Computed values

Formula; Space group; Case; Theory; Remark; Result
the gas-phase dissociation Al(SH)3 → Al(SH)2 + SH; -; -; PBE0-D3(BJ)//ωB97X-D3(BJ); not checked against measurements; 0 K bond dissociation energy 3.84 eV
gas-phase reaction NH3 → NH2 + H; -; -; PBE0-D3(BJ); -; "R(N-H_LG) in the reactant, LG = leaving group 1.012 Å; sum of Wiberg-Mayer bond orders to the leaving ligand 0.90; relaxed force constant of the bond that breaks 698 N/m; net Bader charge on the leaving group in the reactant 0.35 e; non-ZPE-corrected dissociation energy to fragments in their unrelaxed geometries 470 kJ mol⁻¹"
amorphous InGaZnO4 quenched at 3 K/ps; -; "O atom (bonded to 3 Ga; 2.78 Å from the defect) at interstitial H (charge -1; as a hydroxyl; nearest metals Ga at 2.4 Å, Ga at 2.5 Å, Zn at 2.5 Å, Ga at 2.6 Å and In at 2.7 Å)"; r2SCAN; "not checked against measurements; a learned potential made the glass; metals trap two of the electrons, and in HSE06 such forms are almost never as stable as charge +1; includes a lasting rearrangement of the glass; without the cell's charged background, about 0.2 eV higher per unit of positive charge; with the core hole its sign may differ"; "initial-state chemical shift of the O 1s binding energy from its mean in the defect-free film 0.60 eV; defect-induced initial-state shift in the O 1s binding energy of the same atom -0.12 eV"
gas-phase dissociative ionization e⁻ + MoMe(CO) → MoMe + CO⁺ + 2 e⁻; -; -; PBE0-D3(BJ)//ωB97X-D3(BJ); not checked against measurements; minimum energy thermochemically required for the reaction at 0 K 15.04 eV
oxygen vacancy in a Ti3AlC(001)/a-HfO2/Ti3AlC(001) electrode stack; -; 4-fold Hf-coordinated site in a-HfO2, 3.8 Å from the electrode's outermost plane at interface 1, 7.2×10¹³ cm⁻²; LAK; one site in one model; Bader electrons gained by the electrode from the defect 0.01
Cl at the bcc Mo Σ11 (113)[1-10] symmetric tilt boundary; -; 1 solute atom per 0.99 nm²; RPBE; the same calculation in r2SCAN missed its lab check; solute segregation energy to the lowest-energy site from a substitutional site in bulk Mo (negative if bound) -2.20 eV
amorphous In-Ga-Zn-O (In:Ga:Zn = 1:2:1); -; "H atom (neighbours Ga at 1.60 Å (which has 3 O), Ga at 2.20 Å (3 O), In at 2.23 Å (4 O); nearest O at 2.65 and 2.69 Å) at an O vacancy holding one H (charge 0; as H on metal; the missing O was bonded to 1 In, 2 Ga and 1 Zn; nearest metals Ga at 1.7 Å, In at 1.8 Å, Ga at 2.1 Å, Zn at 2.6 Å and Zn at 3.6 Å)"; LAK on r2SCAN geometries; "a learned potential made the glass; this form is never the stable one in HSE06"; spin-up minus spin-down s-electron count in the atomic PAW sphere 0.027 electrons
bare InAs(111)B-(2×2); -; reaction H2S(g) → SH* + H* (dissociative adsorption) at two atoms of one trimer (bare As and bare As), 1.92 nm² surface cell; r2SCAN+rVV10; -; "difference in zero-point energy between the transition state and the adsorbed state -0.06 eV; zero-point vibrational energy (ZPVE) correction to the TS energy, relative to the separated reactants -0.02 eV; zero-point vibrational energy (ZPVE) correction to the adsorption energy of the reactant before it reacts 0.04 eV"
4H-SiC; P63mc; Zn on C's site, 4H polytype, hexagonal (h) C site, charge -1, 1 unpaired electron, no free-carrier scattering, 1e20 defects/cm³, averaged over directions; HSE06 (partly with r2SCAN force constants) + T-matrix and Boltzmann transport; "the same calculation in r2SCAN missed its lab check on dopants that give free carriers; the defect's scattering is probably a little low; leaves out scattering by the defect's spin or reorientation; rough, as its electronic state depends on the k-points"; "lattice contribution to the thermal conductivity at 200 K 139 W/(m·K); lattice contribution to the thermal conductivity at 400 K 82.9 W/(m·K); lattice contribution to the thermal conductivity at 600 K 64.2 W/(m·K)"
unimolecular gas-phase decomposition of GaH3(C2H4) to GaH3 + C2H4; -; -; PBE0-D3(BJ)//ωB97X-D3(BJ); not checked against measurements; 0 K bond dissociation energy 0.39 eV
aqueous half-reaction [Te(OH)6] + 2 H⁺ + 2 e⁻ ⇌ [TeO(OH)2(H2O)] + 2 H2O; -; -; ωB97M-V/C-PCM//B3LYP-D4 with no outer waters; the same calculation in ωB97M-V/SMD missed its lab check; standard reduction potential on the SHE scale 0.90 V
gaseous MgCp⁺; -; singlet, cation of: (cyclopentadienyl)magnesium; ωB97X-D3(BJ); -; ZPE 2.310 eV
surface reaction cyclo[CH2CHCHCHCHCH](ads) → C6H6(ads) + H(ads) on Rh(211); -; -; optB88-vdW//rev-vdW-DF2; not checked against measurements; ΔE of reaction with adsorbates at infinite separation -0.55 eV
gallium antimonide-I; -; F atom occupying a Sb lattice site, neutral charge state, relaxed off-site F, interstitial-vacancy-like configuration; HSE06; from a small supercell, whose images affect the defect strongly; "F–Ga distance for the 2 nearest Ga atoms among the neighbors of F and of its initial site 2.06 Å; F–Ga stretching force constant for the 2 nearest Ga atoms among the neighbors of F and of its initial site 1.1 eV/Å²; 3rd shortest F–Ga distance, counting neighbors of F and of its unrelaxed position 3.25 Å; k_stretch(F–Ga) for the 3rd closest Ga to F among those adjacent to it or to its initial site -0.1 eV/Å²; 4th shortest F···Ga contact distance among Ga atoms adjacent to F or to its initial position 3.26 Å; longitudinal spring constant between fluorine and its 4th nearest gallium atom among the neighbors of its relaxed and initial positions 0.1 eV/Å²"
H interstitial near the m-HfO2(001)/a-SiO2 interface; -; 3.2 Å deep in the amorphous SiO2 measured from interface #2, number of bonds: 1 to O for charge +1 e, 1 to Si for charge -1 e; r2SCAN; "one site in one model; its depth differs with its charge; the same calculation in HSE06 missed its lab check"; effective correlation energy U (negative for negative-U behavior), charge state 0 -2.55 eV
amorphous SiO2 with 4.1 OH per nm²; -; "reaction O-H* + MoCl5 → O-MoCl4* + HCl at a full inhibitor layer of methanesulfonic acid (bound by MeSO3H + OH* → CH3SO3* + H2O; 3.4 per nm²), less one molecule per cell,, 1.45 nm² cell"; optB88-vdW//r2SCAN+rVV10; "not checked against measurements; one patch of a glass that a learned potential made; the slab has a lower form"; ΔEr for forming the adsorbed products from the non-interacting reactants 0.47 eV